At the HSE06 hybrid DFT level, Er on Al's site in α-AlF3 [R-3c] (remark: this charge state isn't settled) shows a nearest-neighbour Er–F distance, charge state 0 of 2.10 Å and a Δr(Er) from the lattice site, q = 0 of 0.00 Å.
According to HSE06 hybrid DFT, Er on Ca's site in CaF2 [Fm-3m] has a nearest-neighbour Er–F distance, charge state +1 of 2.27 Å, a Δr(Er) from the lattice site, q = +1 of 0.00 Å, a nearest-neighbour Er–F distance, charge state 0 of 2.28 Å and a Δr(Er) from the lattice site, q = 0 of 0.17 Å.